[HSE] tungsten disulphide (WS2), two-dimensional structure, under an in-plane biaxial strain of -0.75%: E_vac − E_VBM = 6.1 eV
[GGA-PBE] layered LiTiO2 (R-3m, No. 166): V/N = 9 Å³/atom
[PET-MAD-S 1.6 (machine-learned potential)] tetragonal BaIrAgIn2 (I4mm, No. 107), under uniaxial strain of -1% in the [110] direction: V/N = 25 Å³/atom
[GGA-PBE] cubic ZrNiGe (F-43m, No. 216), at the lattice parameters of TiNiGe: total magnetic moment per atom = 0.0 μ_B/atom
[LDA] monoclinic CrTiCN (Cm, No. 8), (001) biaxial strain, ε = -0.75%: total magnetic moment per atom = 0.0 μ_B/atom
[GGA-PBEsol] MoPt2-type VNi2: maximum first-shell bond length around vanadium = 2.498 Å
[LDA] cubic MgNiS2 (Fd-3m, No. 227), at the lattice parameters of MnNiS2: DOS near EF (about ±0.4 eV) = 0.704 states/eV per atom, spin polarization near the Fermi level = 0.73 %
[PBE+D3] cadmium(II) fluoride (CdF2), two-dimensional structure, +3.2% uniaxial strain along the shortest lattice vector (remark: doubtful): hole conductivity effective mass (directional harmonic mean) = 2.883 mₑ